Computed values

IrSn4 in C2/m, neutral Ir vacancy, 30-atom cell, Ir-rich; GGA-PBEsol; formation energy 1.69 eV
Au3Ag2In in Pmmn, (100) surface, 7.2 Å film; GGA-PBEsol; surface energy 0.87 J/m2
YScTe in P4/nmm; GGA-PBEsol (remark: without LO-TO splitting); highest zone-center phonon 271 cm-1
K2MnCl4Br2 in I4/mmm; HSE; calculated band gap 1.35 eV